Simulation summary

Na₂KRbSeS in Imm2, No. 44 by HSE06 (remark: doubtful: it includes the strain energy of another functional's geometry) -> mixing enthalpy with respect to P4mm RbKNa₂Se₂ and P4mm RbKNa₂S₂ 4.170 meV atom⁻¹